DFT results

Task: estimate the r2SCAN result for the (100) facet of CuAlTeO₆ in P4₂nm (terminated by 3 O over CuAlTe, pattern: 2 of 2 that end so).
Answer: specific surface energy 1.36 J m⁻²

Q: What does HSE06 give for lanthanum replacing mercury (LaHg) in ordered Hg₀.₁₂₅Cd₀.₈₇₅Te in F4̄3m?
A: The (0/+) CTL above the VBM is 1.28 eV and the (0/+) CTL below the CBM is 0.00 eV.

Task: estimate the r2SCAN result for the (011) surface of SrAg2Al5 in Immm (ending in Al over Ag).
Answer: work function 4.42 eV

Q: What does r2SCAN with HSE06 band edges give for a vacant phosphorus site (VP) in ordered Ga₀.₂Al₀.₈P in Imm2 (site 2b at 0 0.5 0.75, in the growth that favours it most) (remark: further charges may be stable)?
A: The E_f(q = +3, EF = E_VBM) is 0.83 eV, the E_f(q = +2, EF = E_VBM) is 1.24 eV, the E_f(q = +1, EF = E_VBM) is 1.58 eV, the E_f(q = 0, EF = E_VBM) is 3.22 eV, the E_f(q = -1, EF = E_VBM) is 4.83 eV and the E_f(q = -2, EF = E_VBM) is 7.38 eV.

Q: What does r2SCAN with HSE06 band edges give for a vacant oxygen site (VO) in palmierite-type barium phosphate (site 18h at 0.15 0.85 0.57) (remark: further charges may be stable)?
A: The luminescence band width at room temperature for capture of an electron by the defect with charge +2 is 0.90 eV.

Q: What does r2SCAN give for the (001) facet of LaAg₂Si₂ (lanthanum silver silicide) in I4/mmm (terminated by a half layer of Ag over Si)?
A: The specific surface energy is 1.29 J m⁻².

Q: What does r2SCAN with HSE06 band edges give for magnesium replacing aluminum (MgAl) in BaAlNbO₅ (barium aluminum niobium oxide) in C2/c (in the growth that favours it most) (remark: further charges may be stable)?
A: The midgap formation energy is 0.62 eV.

Task: estimate the HSE06 result for nitrogen replacing oxygen adjacent to nitrogen replacing oxygen (NO–NO) in beta-gallium oxide in C2/m.
Answer: association energy (positive means attraction) for N_O• + N_O•• -> (N_O–N_O)••• 2.79 eV, association energy (positive means attraction) for N_O• + N_O• -> (N_O–N_O)•• 2.47 eV, association energy (positive means attraction) for N_O× + N_O× -> (N_O–N_O)× 1.93 eV and association energy (positive means attraction) for N_O′ + N_O′ -> (N_O–N_O)′′ -0.45 eV

Task: estimate the r2SCAN with HSE06 band edges result for Te on In's site in In2TeO6 in P321 (site 3f at 0.71 0 0.5, in the growth that favours it most) (remark: further charges may be stable).
Answer: midgap formation energy -0.96 eV

Q: What does r2SCAN give for the (0001) surface of Ti3O in P-31c (ending in half a plane of O over 3 Ti)?
A: The outward shift δz of outer O atoms with respect to mid-slab is -0.27 angstrom.

Q: What does r2SCAN give for the (010) facet of YWN₃ (yttrium tungsten nitride) in Ama2 (terminated by N over W)?
A: The specific surface energy is 0.75 J m⁻².

Task: estimate the r2SCAN+rVV10 result for the (111̄) facet of Cu₂Ga₂Te₃Se in C2 (terminated by CuGaTeSe over GaTe, from the bulk band edges).
Answer: electron affinity (EA) 4.19 eV